DFT results

We ran PET-MAD-S 1.6 (machine-learned potential) on Ga substituting for Ti (11-fold site) in Ti in P6/mmm (1 in 36) and found that its energy of substitution is -0.99 eV.
When Ga substituting for Al (site 2 of 3) in Ti4TaAl5 in P4/mmm (1 in 20) is calculated with DFT-r2SCAN, the N(E) within ~0.4 eV of E_F is 0.727 states/eV per atom.
We ran PET-OMat-S (machine-learned potential) on the point defect Ti_Sb (6-fold site) in Sb₄Te₃ in R3̄m, No. 166 (1 of 16 replaced) and found that its energy of substitution is -1.09 eV.
When the point defect Ba_Sr in SrMgPtGa₂ in C2, No. 5 (1 of 5 replaced) is calculated with BEEF-vdW, the N(E) within ~0.4 eV of E_F is 0.521 states/eV per atom.
We ran HSE06+D3(BJ) on the neutral point defect Cuᵢ in Bi₃SbSTe₅ in Cm, No. 8 (30-site supercell, all Δμ = 0 relative to the elemental phases) (remark: doubtful: it includes the strain energy of another functional's geometry) and found that its formation energy is 0.75 eV.
We ran DFT-r2SCAN on CaCuAs in P6̄m2, No. 187 and found that its length of lattice vector a is 4.104 angstrom, its lattice parameter c is 4.144 angstrom, its density ρ is 4.905 g/cc, its ⟨d_NN⟩ is 2.629 angstrom and its shortest interatomic distance is 2.369 angstrom.
We ran DFT-HSE06 on the (112̄0) surface plane of InAl₂P₂Sb in P3m1, No. 156 (d_slab = 4.1 Å) and found that its calculated VBM–CBM gap is 2.48 eV.
When the point defect Ag_Tl in Li₅Tl₂ in R3̄m, No. 166 (1 of 8 replaced) is calculated with DFT-r2SCAN, the length of lattice vector a is 4.647 angstrom, the lattice parameter c is 20.24 angstrom, the average distance from the impurity site to the 14 nearest atoms is 3.039 angstrom and the relative variation of the volume per atom is -1.548 %.
We ran DFT-HSE06 on a (110) film of NiAu2Zn (about 8 Å thick, with Ag for the outermost Au) and found that its calculated VBM–CBM gap is 0.00 eV.
We ran DFT-r2SCAN on RuPdGa₂ in Fm3̄m, No. 225 and found that its cell volume per atom is 13.9 A^3/atom.
When the (110) surface plane of RhAu₄ in I4/m, No. 87 (d_slab = 13.5 Å) is calculated with DFT-HSE06, the calculated VBM–CBM gap is 0.00 eV.
When the point defect Nb_Ta in TaSiC₂ in P4̄m2, No. 115 (1 of 8 replaced) is calculated with DFT-HSE06, the N(E) within ~0.4 eV of E_F is 0.207 states/eV per atom.
When Zn₆Se₄TeS in C222, No. 21 is calculated with PET-MAD-S 1.6 (machine-learned potential), the cell volume per atom is 23.1 A^3/atom.
We ran rev-vdW-DF2 on the (112̄0) surface plane of Pd₃AuSn₆ in R3̄m, No. 166 (d_slab = 4.4 Å) and found that its N(E) within ~0.2 eV of E_F is 0.528 states/eV per atom.
We ran DFT-r2SCAN on the point defect As_Si in LaGa₂Si₂ in P3̄m1, No. 164 (1 of 18 replaced) and found that its length of lattice vector a is 4.308 angstrom, its lattice parameter c is 6.808 angstrom, its average distance from the impurity site to the 4 nearest atoms is 2.631 angstrom and its relative variation of the volume per atom is 0.394 %.
When Ru substituting for Hf in cotunnite HfO2 in Pnma (1 in 8) is calculated with DFT-PBEsol (remark: doubtful), the calculated widest band gap in the vicinity of the Fermi level is 1.239 eV. Measurements on undoped HfO2 (phase not stated) find a band gap of 5.65 eV (300 K).
We ran DFT-HSE06 on the neutral point defect Ti_Ni in Hf₂TiNi₄Ge₄ in Immm, No. 71 (33-site supercell, all Δμ = 0 relative to the elemental phases) (remark: doubtful: it includes the strain energy of another functional's geometry) and found that its formation energy is 1.77 eV.
When Rb₂MnCl₅Br in I4mm, No. 107 is calculated with DD-RSH-CAM, the calculated electronic gap between occupied and empty levels is 2.039 eV and the largest on-site spin moment is 3.911 μB.
We ran PBEsol+SOC on KCeSiS₄ in P2₁/m, No. 11 (remark: doubtful: the moment doesn't fit the electron count, so bands are partly filled on this k-mesh) and found that its largest on-site spin moment is 0.906 μB and its largest orbital moment magnitude on any atom is 0.792 μB.
We ran DFT-HSE06 on the (010) surface plane of FeCo₅Ni₁₂ in Cmmm, No. 65 (d_slab = 10.5 Å) and found that its N(E) within ~0.2 eV of E_F is 0.216 states/eV per atom, its spin polarization near the Fermi level is 19.90 % and its largest on-site spin moment is 3.333 μB.
We ran DFT-r2SCAN on the (100) surface plane of W₂IrRh in I4/mmm, No. 139 (d_slab = 5.8 Å) and found that its surface energy σ is 3.57 J m-2.
We ran DFT-r2SCAN on the neutral point defect V_Ir in IrRh₃Cu₃ in P6₃/m, No. 176 (28-site supercell) and found that its mean radial displacement of the defect's first coordination shell (positive outward) is -0.026 angstrom and its maximum atomic displacement in the host lattice is 0.046 angstrom.
We ran DFT-PBEsol on the (010) surface of U2SbAsSe2 in P21/m (6.0 Å film) and found that its vacuum work function is 3.84 eV.
When the (001) surface of RbBS3 in P21/c (5.6 Å film) is calculated with DFT-r2SCAN, the surface energy σ is 0.26 J m-2.
We ran r2SCAN+rVV10 on Pt₂SSe₃ in P3m1, No. 156 and found that its length of lattice vector a is 3.686 angstrom and its lattice parameter c is 10.54 angstrom.
We ran DFT-HSE06 on Na4NpO5 in I4/m (remark: doubtful) and found that its calculated widest band gap in the vicinity of the Fermi level is 4.010 eV.
When the (10-10) surface of Mg4Rh2Ag3 in P-3m1 (15.4 Å film) is calculated with DFT-r2SCAN, the surface energy σ is 1.48 J m-2.
We ran DFT (LDA) on HgIn₄As₄Se in R3m, No. 160 and found that its calculated electronic gap between occupied and empty levels is 0.000 eV.
We ran DFT-HSE06 on the point defect Ru_Ge (site 3 of 3) in triclinic CaGe₂O₅ (1 of 8 replaced) and found that its length of lattice vector a is 5.366 angstrom, its lattice parameter b is 5.625 angstrom, its lattice parameter c is 6.902 angstrom, its average distance from the impurity site to the 4 nearest atoms is 1.860 angstrom and its relative variation of the volume per atom is 0.211 %.
When MoW3Te8 in Imm2 is calculated with DFT (LDA) (remark: doubtful: it includes the strain energy of another functional's geometry), the formation enthalpy is -0.07 eV atom⁻¹.
We ran DFT-PBEsol on the neutral point defect V_N in Mn₆N in C2/m, No. 12 (28-site supercell) and found that its N(E) within ~0.4 eV of E_F is 1.173 states/eV per atom.
When Cs₂PbZn₂S₄ in C2/m, No. 12 is calculated with DFT-r2SCAN, the cell volume per atom is 27.9 A^3/atom.